At the LDA level, NiAgSn6 (P3) (remark: doubtful: it includes the strain energy of another functional's geometry) shows an E_f of 0.10 eV atom⁻¹.
At the GFN1-xTB (tight binding) level, wurtzite GaAs (+3.6% [0001]/[1-100] shear strain) shows an energy relative to the unstrained structure of 2.316 meV/atom and a τ of 0.874 GPa.
At the PBEsol level, Sc6GeTe3Se2 (C2/m, no. 12) shows a density of states N(E) averaged over approximately EF ± 0.4 eV of 0.505 states/eV per atom, a GH of 45.69 GPa, a Hill Young's modulus EH of 114.4 GPa, a Poisson's ratio (Voigt–Reuss–Hill average) of 0.252, a longitudinal sound velocity vl (polycrystalline) of 4.996 km/s and a polycrystalline shear wave velocity of 2.876 km/s.
At the SevenNet-0 (machine-learned potential) level, Sr2YRuO6 (P4/mmm, no. 123) (remark: without LO-TO splitting) shows an ω_max(Γ) of 754 cm-1.